Computed values

| Crystal | Space group | Case | Functional | Result |
|---|---|---|---|---|
| Li2O3V | Cc, no. 9 | - | HSEsol | net magnetic moment 0.2 μB per atom |
| FeNi4Pd2Pt | Pmm2, no. 25 | (010) biaxial strain, ε = -0.5% | DFT-PBEsol | longest distance from Pt to its first shell of neighbours 2.726 Å; strain normal to the (010) plane 0.585 % |